Calculated properties

a free-standing (101) film of 6 cation layers cut from tetragonal (P42/nmc) ZrO2, indexed on a 3.6 × 3.6 × 5.2 Å cell, with 2 H2O taken up on each face, doped with 1 Ge for Zr per 45 Å² cell, dopants in the second cation layer
functional: r2SCAN+rVV10
remark: not checked against measurements
average effective coordination number (ECN) of germanium atoms: 4.0
average Ge bond length: 1.799 Å
mean Bader charge qB of germanium: 2.46 e
average bond vector change in regions remote from the dopants: 0.03 Å